[r2SCAN+rVV10] LaVS4 (P21/m): cell volume per atom = 20.3 Å^3/atom
[r2SCAN+rVV10] MgZrAs2Se6 (No. 164): cell volume per atom = 23.3 Å^3/atom